{"compound": "SrCaSi2N4", "space_group": "I-4", "method": "PBEsol, harmonic", "softest optical mode frequency at q = 0 in GGA-PBEsol (negative if unstable) [cm^-1]": 152, "PBEsol maximum zone-center phonon frequency without the nonanalytic term [cm^-1]": 902, "min ωph(q) over cell-doubling q (PBEsol, < 0 if imaginary) [cm^-1]": -49, "PBEsol frequency of the most unstable phonon mode (negative, or 0 if no mode is unstable) [cm^-1]": -49, "maximum phonon frequency (PBEsol) [cm^-1]": 985}
{"compound": "CsIBr", "space_group": "I4/mmm", "method": "PBEsol, harmonic", "softest optical mode frequency at q = 0 in GGA-PBEsol (negative if unstable) [cm^-1]": 16, "PBEsol maximum zone-center phonon frequency without the nonanalytic term [cm^-1]": 175, "min ωph(q) over cell-doubling q (PBEsol, < 0 if imaginary) [cm^-1]": 6, "PBEsol frequency of the most unstable phonon mode (negative, or 0 if no mode is unstable) [cm^-1]": 0, "maximum phonon frequency (PBEsol) [cm^-1]": 176, "average phonon wavenumber in GGA-PBEsol [cm^-1]": 62}
{"compound": "UB", "space_group": "C2/m", "method": "PBEsol, harmonic", "softest optical mode frequency at q = 0 in GGA-PBEsol (negative if unstable) [cm^-1]": 99, "PBEsol maximum zone-center phonon frequency without the nonanalytic term [cm^-1]": 911, "min ωph(q) over cell-doubling q (PBEsol, < 0 if imaginary) [cm^-1]": 60, "PBEsol frequency of the most unstable phonon mode (negative, or 0 if no mode is unstable) [cm^-1]": 0, "maximum phonon frequency (PBEsol) [cm^-1]": 911, "average phonon wavenumber in GGA-PBEsol [cm^-1]": 371}
{"compound": "UO3", "space_group": "P-1", "method": "PBEsol, harmonic", "remark": "relaxed again into space group P2/m, with a volume 14% larger than its try's", "softest optical mode frequency at q = 0 in GGA-PBEsol (negative if unstable) [cm^-1]": 59, "PBEsol maximum zone-center phonon frequency without the nonanalytic term [cm^-1]": 695, "min ωph(q) over cell-doubling q (PBEsol, < 0 if imaginary) [cm^-1]": -152, "PBEsol frequency of the most unstable phonon mode (negative, or 0 if no mode is unstable) [cm^-1]": -152, "maximum phonon frequency (PBEsol) [cm^-1]": 796}
{"compound": "InThF7", "space_group": "Pmmm", "method": "PBEsol, harmonic", "softest optical mode frequency at q = 0 in GGA-PBEsol (negative if unstable) [cm^-1]": 35, "PBEsol maximum zone-center phonon frequency without the nonanalytic term [cm^-1]": 611, "min ωph(q) over cell-doubling q (PBEsol, < 0 if imaginary) [cm^-1]": -76, "PBEsol frequency of the most unstable phonon mode (negative, or 0 if no mode is unstable) [cm^-1]": -76, "maximum phonon frequency (PBEsol) [cm^-1]": 651}
{"compound": "PaPtGe", "space_group": "P3m1", "method": "PBEsol, harmonic", "softest optical mode frequency at q = 0 in GGA-PBEsol (negative if unstable) [cm^-1]": 80, "PBEsol maximum zone-center phonon frequency without the nonanalytic term [cm^-1]": 243, "min ωph(q) over cell-doubling q (PBEsol, < 0 if imaginary) [cm^-1]": -32, "PBEsol frequency of the most unstable phonon mode (negative, or 0 if no mode is unstable) [cm^-1]": -32, "maximum phonon frequency (PBEsol) [cm^-1]": 259}
{"compound": "Cs2ThI4Cl2", "space_group": "I4/mmm", "method": "PBEsol, harmonic", "softest optical mode frequency at q = 0 in GGA-PBEsol (negative if unstable) [cm^-1]": -26, "PBEsol maximum zone-center phonon frequency without the nonanalytic term [cm^-1]": 283, "min ωph(q) over cell-doubling q (PBEsol, < 0 if imaginary) [cm^-1]": -9, "PBEsol frequency of the most unstable phonon mode (negative, or 0 if no mode is unstable) [cm^-1]": -26, "maximum phonon frequency (PBEsol) [cm^-1]": 303}
{"compound": "K2NaSb", "space_group": "P42/mmc", "system": "element: Na", "method": "PBEsol, harmonic", "softest optical mode frequency at q = 0 in GGA-PBEsol (negative if unstable) [cm^-1]": 28, "PBEsol maximum zone-center phonon frequency without the nonanalytic term [cm^-1]": 153, "min ωph(q) over cell-doubling q (PBEsol, < 0 if imaginary) [cm^-1]": -20, "PBEsol frequency of the most unstable phonon mode (negative, or 0 if no mode is unstable) [cm^-1]": -20, "maximum phonon frequency (PBEsol) [cm^-1]": 162}
{"compound": "Na2AgCd2O2F3", "space_group": "I4mm", "method": "PBEsol, harmonic", "softest optical mode frequency at q = 0 in GGA-PBEsol (negative if unstable) [cm^-1]": -21, "PBEsol maximum zone-center phonon frequency without the nonanalytic term [cm^-1]": 358, "min ωph(q) over cell-doubling q (PBEsol, < 0 if imaginary) [cm^-1]": -50, "PBEsol frequency of the most unstable phonon mode (negative, or 0 if no mode is unstable) [cm^-1]": -50, "maximum phonon frequency (PBEsol) [cm^-1]": 442}
{"compound": "RbBF4", "space_group": "I-4", "method": "PBEsol, harmonic", "softest optical mode frequency at q = 0 in GGA-PBEsol (negative if unstable) [cm^-1]": 49, "PBEsol maximum zone-center phonon frequency without the nonanalytic term [cm^-1]": 1036, "min ωph(q) over cell-doubling q (PBEsol, < 0 if imaginary) [cm^-1]": -21, "PBEsol frequency of the most unstable phonon mode (negative, or 0 if no mode is unstable) [cm^-1]": -21, "maximum phonon frequency (PBEsol) [cm^-1]": 1121}
{"compound": "Ra2SnO4", "space_group": "I4/mmm", "method": "PBEsol, harmonic", "softest optical mode frequency at q = 0 in GGA-PBEsol (negative if unstable) [cm^-1]": 70, "PBEsol maximum zone-center phonon frequency without the nonanalytic term [cm^-1]": 550, "min ωph(q) over cell-doubling q (PBEsol, < 0 if imaginary) [cm^-1]": 37, "PBEsol frequency of the most unstable phonon mode (negative, or 0 if no mode is unstable) [cm^-1]": 0, "maximum phonon frequency (PBEsol) [cm^-1]": 657, "average phonon wavenumber in GGA-PBEsol [cm^-1]": 244}
{"compound": "RuOsTe4", "space_group": "P2/m", "method": "PBEsol, harmonic", "softest optical mode frequency at q = 0 in GGA-PBEsol (negative if unstable) [cm^-1]": 97, "PBEsol maximum zone-center phonon frequency without the nonanalytic term [cm^-1]": 235, "min ωph(q) over cell-doubling q (PBEsol, < 0 if imaginary) [cm^-1]": 56, "PBEsol frequency of the most unstable phonon mode (negative, or 0 if no mode is unstable) [cm^-1]": 0, "maximum phonon frequency (PBEsol) [cm^-1]": 264, "average phonon wavenumber in GGA-PBEsol [cm^-1]": 163}
{"compound": "CaZn(CO3)2", "space_group": "R32", "method": "PBEsol, harmonic", "softest optical mode frequency at q = 0 in GGA-PBEsol (negative if unstable) [cm^-1]": 100, "PBEsol maximum zone-center phonon frequency without the nonanalytic term [cm^-1]": 1422, "min ωph(q) over cell-doubling q (PBEsol, < 0 if imaginary) [cm^-1]": -10, "PBEsol frequency of the most unstable phonon mode (negative, or 0 if no mode is unstable) [cm^-1]": -30, "maximum phonon frequency (PBEsol) [cm^-1]": 1542}
{"compound": "HgOs3O9", "space_group": "P6/mmm", "method": "PBEsol, harmonic", "softest optical mode frequency at q = 0 in GGA-PBEsol (negative if unstable) [cm^-1]": -29, "PBEsol maximum zone-center phonon frequency without the nonanalytic term [cm^-1]": 769, "min ωph(q) over cell-doubling q (PBEsol, < 0 if imaginary) [cm^-1]": -66, "PBEsol frequency of the most unstable phonon mode (negative, or 0 if no mode is unstable) [cm^-1]": -66, "maximum phonon frequency (PBEsol) [cm^-1]": 878}
{"compound": "RbBe3H7", "space_group": "P1", "method": "PBEsol, harmonic", "softest optical mode frequency at q = 0 in GGA-PBEsol (negative if unstable) [cm^-1]": 111, "PBEsol maximum zone-center phonon frequency without the nonanalytic term [cm^-1]": 1973, "min ωph(q) over cell-doubling q (PBEsol, < 0 if imaginary) [cm^-1]": 34, "PBEsol frequency of the most unstable phonon mode (negative, or 0 if no mode is unstable) [cm^-1]": 0, "maximum phonon frequency (PBEsol) [cm^-1]": 2008, "average phonon wavenumber in GGA-PBEsol [cm^-1]": 821}
{"compound": "RbLi3TiS4", "space_group": "P-43m", "method": "PBEsol, harmonic", "softest optical mode frequency at q = 0 in GGA-PBEsol (negative if unstable) [cm^-1]": 90, "PBEsol maximum zone-center phonon frequency without the nonanalytic term [cm^-1]": 485, "min ωph(q) over cell-doubling q (PBEsol, < 0 if imaginary) [cm^-1]": 9, "maximum phonon frequency (PBEsol) [cm^-1]": 502}
{"compound": "Rb2LiYP2", "space_group": "P-4m2", "method": "PBEsol, harmonic", "softest optical mode frequency at q = 0 in GGA-PBEsol (negative if unstable) [cm^-1]": 63, "PBEsol maximum zone-center phonon frequency without the nonanalytic term [cm^-1]": 337, "min ωph(q) over cell-doubling q (PBEsol, < 0 if imaginary) [cm^-1]": 32, "PBEsol frequency of the most unstable phonon mode (negative, or 0 if no mode is unstable) [cm^-1]": 0, "maximum phonon frequency (PBEsol) [cm^-1]": 362, "average phonon wavenumber in GGA-PBEsol [cm^-1]": 168}
{"compound": "ArNi2F6", "space_group": "Fd-3m", "method": "PBEsol, harmonic", "softest optical mode frequency at q = 0 in GGA-PBEsol (negative if unstable) [cm^-1]": 74, "PBEsol maximum zone-center phonon frequency without the nonanalytic term [cm^-1]": 554, "min ωph(q) over cell-doubling q (PBEsol, < 0 if imaginary) [cm^-1]": 54, "PBEsol frequency of the most unstable phonon mode (negative, or 0 if no mode is unstable) [cm^-1]": 0, "maximum phonon frequency (PBEsol) [cm^-1]": 554, "average phonon wavenumber in GGA-PBEsol [cm^-1]": 271}
{"compound": "K2PdAs2", "space_group": "Cmcm", "method": "PBEsol, harmonic", "softest optical mode frequency at q = 0 in GGA-PBEsol (negative if unstable) [cm^-1]": 46, "PBEsol maximum zone-center phonon frequency without the nonanalytic term [cm^-1]": 283, "min ωph(q) over cell-doubling q (PBEsol, < 0 if imaginary) [cm^-1]": 31, "PBEsol frequency of the most unstable phonon mode (negative, or 0 if no mode is unstable) [cm^-1]": 0, "maximum phonon frequency (PBEsol) [cm^-1]": 289, "average phonon wavenumber in GGA-PBEsol [cm^-1]": 121}
{"compound": "Cs2MnF5", "space_group": "P4/mmm", "method": "PBEsol, harmonic", "softest optical mode frequency at q = 0 in GGA-PBEsol (negative if unstable) [cm^-1]": 50, "PBEsol maximum zone-center phonon frequency without the nonanalytic term [cm^-1]": 547, "min ωph(q) over cell-doubling q (PBEsol, < 0 if imaginary) [cm^-1]": 15, "PBEsol frequency of the most unstable phonon mode (negative, or 0 if no mode is unstable) [cm^-1]": 0, "maximum phonon frequency (PBEsol) [cm^-1]": 592, "average phonon wavenumber in GGA-PBEsol [cm^-1]": 208}
{"compound": "cubic ZnIn2S4", "space_group": "Fd-3m", "method": "PBEsol, harmonic", "softest optical mode frequency at q = 0 in GGA-PBEsol (negative if unstable) [cm^-1]": 47, "PBEsol maximum zone-center phonon frequency without the nonanalytic term [cm^-1]": 349, "min ωph(q) over cell-doubling q (PBEsol, < 0 if imaginary) [cm^-1]": 45, "PBEsol frequency of the most unstable phonon mode (negative, or 0 if no mode is unstable) [cm^-1]": 0, "maximum phonon frequency (PBEsol) [cm^-1]": 349, "average phonon wavenumber in GGA-PBEsol [cm^-1]": 192}
{"compound": "Cs2BaI4", "space_group": "Cc", "method": "PBEsol, harmonic", "softest optical mode frequency at q = 0 in GGA-PBEsol (negative if unstable) [cm^-1]": 20, "PBEsol maximum zone-center phonon frequency without the nonanalytic term [cm^-1]": 96, "min ωph(q) over cell-doubling q (PBEsol, < 0 if imaginary) [cm^-1]": 12, "PBEsol frequency of the most unstable phonon mode (negative, or 0 if no mode is unstable) [cm^-1]": 0, "maximum phonon frequency (PBEsol) [cm^-1]": 114, "average phonon wavenumber in GGA-PBEsol [cm^-1]": 58}